CaP<sub>2</sub>Zn<sub>2</sub> [P-3m1, no. 164] was studied in revTPSS, where its unit-cell edge length a equals 4.006 angstrom and its c-axis lattice parameter equals 6.768 angstrom. Experiment gives CaP2Zn2 (P-3m1) a = 4.038, c = 6.836 Å (CaAl2Si2 type, X-ray diffraction).
Within RPBE, sodium bromate [P2$_{1}$3, cubic] is found to have a unit-cell edge length a of 7.059 angstrom. As measured, NaBrO3 (P213) has a = 6.733 Å (cubic).
AsISe [P2<sub>1</sub>/c, no. 14] was studied in optB88-vdW, where its unit-cell edge length a equals 9.061 angstrom, its b equals 4.002 angstrom, its c-axis lattice parameter equals 13.397 angstrom and its ∠(a, c) equals 131.07 °.
Al<sub>5</sub>Co<sub>2</sub> [P6<sub>3</sub>/mmc, no. 194] was studied in HSEsol, where its unit-cell edge length a equals 7.542 angstrom and its c-axis lattice parameter equals 7.472 angstrom. Experiment gives it a = 7.671, c = 7.608 Å (Al5Co2 type).